Crystal & Case & Theory & Remark & E$_{sol}$ (from bixbyite Gd$_{2}$O$_{3}$, releasing m-ZrO$_{2}$) [eV per Gd] \\
\hline
substrate-free ZrO$_{2}$ film with a thickness of 6 cation layers, cut parallel to the (010) plane of the polar Pca21 crystal & polar axis: c, supercell: 2×1 (54 Å²), surfaces: bare, defects per supercell: 2 Gd_Zr + 1 V_O, dopant position: outermost cation layer & one-shot HSE06 on r²SCAN+rVV10 orbitals and geometries & not checked against measurements & 0.011 \\